Calculated properties

[transition-state theory on r2SCAN+rVV10 with PBEsol's prefactor] a single Pd adatom at an A step (with a square microfacet) of Ti(0001) (remark: this method missed its lab check on barriers): rate per path of hopping along the step's foot (25 °C) = 1.9e+07 s⁻¹, rate per path of hopping along the step's foot (100 °C) = 2e+08 s⁻¹, rate per path of hopping along the step's foot (250 °C) = 2.9e+09 s⁻¹, rate per path of hopping along the step's foot (400 °C) = 1.3e+10 s⁻¹
[transition-state theory on RPBE with PBEsol's prefactor] one Bi adatom at the triangular-microfaceted B step of the Hf(0001) surface (remark: the same calculation in r2SCAN+rVV10 missed its lab check on barriers; the program warned about an electronic state): rate per path of hopping along the step's foot (25 °C) = 7.6e+07 s⁻¹, rate per path of hopping along the step's foot (100 °C) = 5.4e+08 s⁻¹, rate per path of hopping along the step's foot (250 °C) = 5e+09 s⁻¹, rate per path of hopping along the step's foot (400 °C) = 1.7e+10 s⁻¹